DFT results

r2SCAN gives the (10$\bar{1}$0) facet of hexagonal ZnO (zinc oxide) (space group P6$_3$mc, No. 186) (top layer ZnO, then Zn$_2$O$_2$) a surface energy γ of 1.25 J m⁻².
r2SCAN gives the (100) facet of tetragonal Ba$_3$CaZn$_2$ (space group P4mm, No. 99) (top layer half a plane of Ba$_2$Zn, then BaCaZn) a surface energy γ of 0.55 J m⁻².
r2SCAN predicts that the (110) surface of GdMg2 (space group Fd-3m) (ending in half a plane of Mg over GdMg) has a surface energy γ of 0.99 J m⁻².
r2SCAN predicts that the (001) facet of monoclinic BaRh$_2$Si$_9$ (space group C2/c, No. 15) (top layer Si, then 2 Si) has a surface energy γ of 1.23 J m⁻².